Calculated properties

According to LDA, orthorhombic CaGa2O4 in Pna2_1 has a static dielectric constant κ of 12.7. When CaGa2O4 (phase not stated) is measured, the static permittivity is 10.6 (ceramic, microwave frequency, sintered at 1275 C).

According to optB86b-vdW, AuI in P42/ncm has a calculated energy band gap of 1.27 eV.